Simulation summary

Q: What does r2SCAN give for Ag₂GaAlS₄ (I-4, No. 82)?
A: The effective mass of electrons is 0.21 mₑ.

Q: What does GFN1-xTB (tight binding) give for a sheet of PtSe2 (-1.2% uniaxial strain in its plane, at right angles to a shortest lattice vector) (remark: doubtful)?
A: The effective mass of electrons is 0.42 mₑ.

Q: What does GLLB-SC give for W3MoTe8 (Pmm2) (remark: doubtful)?
A: The effective mass of electrons is 0.46 mₑ.

Q: What does PBE give for Hf₃SnO₈ (P-4m2, No. 115) (pressure: 2 GPa)?
A: The effective mass of electrons is 0.44 mₑ.

Task: estimate the PW91 result for BaGa₂ZrO₆ (P4/mmm, No. 123).
Answer: effective mass of electrons 0.60 mₑ

Task: estimate the PBE result for InSc₂AlN₄ (P-4m2, No. 115) (-2.25% strain applied along the [100] axis).
Answer: effective mass of electrons 0.32 mₑ

Q: What does BLYP+D3 give for rutile SnO₂ (pressure: 8 GPa)?
A: The effective mass of electrons is 0.14 mₑ.
Experimentally, SnO2 (P42/mnm) at ambient pressure has an electron mass of 0.3 m_e (density-of-states).

Task: estimate the PBEsol result for BaTeSe (Fmmm, No. 69).
Answer: effective mass of electrons 0.35 mₑ

Task: estimate the r2SCAN result for AlN.
Answer: effective mass of electrons 0.30 mₑ

Task: estimate the r2SCAN+D3(BJ) result for CsPbI₃ (Pm-3m, No. 221) (at the lattice parameters of CsPbBr₃).
Answer: effective mass of electrons 0.09 mₑ

Q: What does PBE give for Li₂NbBiO₆ (R3, No. 146) ((0001)-plane biaxial strain: +4.5%)?
A: The effective mass of electrons is 0.69 mₑ.

Q: What does PBEsol give for MgZn₅O₆ (R3, No. 146) ((0001)-plane biaxial strain: +2%)?
A: The effective mass of electrons is 0.18 mₑ.

Task: estimate the PBEsol result for LiBiTeO₆ (Imma, No. 74) ((001)-plane biaxial strain: +1%) (remark: doubtful: the gap is so narrow that the bands may be inverted).
Answer: effective mass of electrons 0.39 mₑ

Task: estimate the PBEsol result for CdZn3Se4 (P-43m).
Answer: effective mass of electrons 0.08 mₑ

Q: What does PBEsol give for TiSiC₂ (P3m1, No. 156) (pressure: 9 GPa)?
A: The effective mass of electrons is 0.88 mₑ.

Task: estimate the PBEsol result for Mg3HgSTe3 (Pmm2) (+1% uniaxial strain along [100]).
Answer: effective mass of electrons 0.15 mₑ